At the HSE03 level, chalcopyrite BeCN2 (space group I-42d) shows a calculated band gap of 4.93 eV.

At the HSE06+D3 level, WMo2Se4Te2 (space group P3m1) shows a calculated smallest direct gap of 1.121 eV and a hole mass (harmonic mean over directions) of 0.693 m_e.

At the MEAM (force field) level, intermetallic Co5Ni3 (space group Cmmm) (uniaxial [100] strain of +2.25%) shows an energy relative to the unstrained cell of 3.230 meV/atom and a uniaxial stress, positive in tension of 4.195 GPa.

At the MGGAC level, Pd2CuGa (space group P4/mmm) (-0.8% biaxial strain in the (001) plane) shows a density of states within about 0.2 eV of the Fermi level of 0.184 states/eV per atom and a mean Fermi velocity of 6.240 10⁵ m/s.

According to DFT-LDA, the uranium vanadium carbide UVC2 (space group Pnma) (uniaxial [001] strain of +2.25%) has a density of states within about 0.4 eV of the Fermi level of 1.013 states/eV per atom.

According to DFT (PBEsol), AgCdNaSSe (space group P3m1) has a volume of 22.3 Å³ per atom.

At the PET-OMat-S (machine-learned potential) level, the vanadium platinum silicide VPt4Si5 (space group P3m1) (ε_biax = +0.8% in the (0001) plane) shows a volume of 16.6 Å³ per atom.

At the rSCAN level, the tungsten vanadium selenide WVSe4 (space group Cmm2) (with the lattice vectors of WMoSe4) shows a density of states within about 0.2 eV of the Fermi level of 0.492 states/eV per atom.

At the SevenNet-l3i5 (machine-learned potential) level, FOSm (space group P4/nmm) shows a volume of 12.8 Å³ per atom.

At the MACE-MPA-0 (machine-learned potential) level, Cu2GeO4 (space group C2/c) (ε_biax = -0.5% in the (110) plane) (remark: doubtful: it relaxed to a cell whose proportions differ from the given one's by over 8%) shows a volume of 12.1 Å³ per atom.

According to optB88-vdW, the gallium sulfide Ga2S3 (space group I41md) ([001] axis strained by +2%, remaining dimensions unchanged) has a calculated smallest direct gap of 2.348 eV. As measured, unstrained Ga2S3 (α, monoclinic, Cc) has an optical gap of 3.44 eV.

According to PET-OMat-S (machine-learned potential), intermetallic TaVPt2 (space group P4/mmm) has a shear modulus (Hill average) of 123.3 GPa, a Young's modulus (Hill average) of 313.5 GPa, an elastic constant C11 of 481.9 GPa, an elastic constant C12 of 62.48 GPa, an elastic constant C13 of 141.8 GPa and an elastic constant C33 of 400.5 GPa.

According to DFT (PBEsol), Rb2NaBi (space group P63/mmc) has an energy of formation of -0.38 eV per atom.

At the r2SCAN meta-GGA level, Hf2N2Se (space group P63/mmc) shows a mean electron mass of 0.42 electron masses.

At the rev-vdW-DF2 level, O3-CoO2 shows a net moment of 0.26 μB per atom.

At the rev-vdW-DF2 level, Al5GaN5Sb (space group P3m1) shows a density of states within about 0.4 eV of the Fermi level of 0.101 states/eV per atom.

At the r2SCAN+D3(BJ) level, Hf2Se7TeZr2 (space group Pm) (uniaxial [100] strain of -0.75%) (remark: doubtful: the gap is so narrow that the bands may be crossed or inverted) shows a calculated band gap of 0.12 eV.

According to HSE06 hybrid DFT, the mercury magnesium zinc telluride HgMg2ZnTe4 (space group Pmm2) has an energy of formation of -0.73 eV per atom.

According to rev-vdW-DF2, Br3F3Ti2 (space group Amm2) has a volume of 23.0 Å³ per atom.

At the MACE-MPA-0 (machine-learned potential) level, the manganese silicide Mn3Si (space group P63/mmc) (remark: not the ground state) shows a shear modulus (Hill average) of 31.39 GPa, a Young's modulus (Hill average) of 88.18 GPa, an elastic constant C11 of 200.3 GPa, an elastic constant C12 of 171.8 GPa, an elastic constant C13 of 82.11 GPa and an elastic constant C33 of 314.4 GPa.

At the HSE06 hybrid DFT level, the magnesium yttrium zinc silicide Mg3Y3ZnSi2 (space group P-62m) shows a calculated band gap of 0.00 eV.

According to HSE12, C5N4 (space group R3c) (biaxially strained by +3% in the (11-20) plane, cell otherwise fixed) has an onset of strong absorption (10 per μm) of 8.411 eV, a reflectance at 589 nm of 5.532 %, a refractive index at 589 nm of 1.615, an extinction coefficient at 589 nm of 0.000, a refractive index at 193 nm of 1.843 and an extinction coefficient at 193 nm of 0.000.

At the r2SCAN meta-GGA level, intermetallic Ni2AuSn2 (space group P3m1) shows a density of states within about 0.2 eV of the Fermi level of 0.383 states/eV per atom.

According to PBEsol+SOC, B2 MnPd (ε_biax = -2.4% in the (001) plane) (remark: not the ground state) has a density of states within about 0.2 eV of the Fermi level of 0.529 states/eV per atom, a largest spin moment on one atom of 3.887 μB and a largest orbital moment on one atom, in size of 0.031 μB. In the lab, unstrained MnPd (CuAuI type, P4/mmm) shows an ordered moment of 4.4 μB (for Mn, 298 K, neutron diffraction).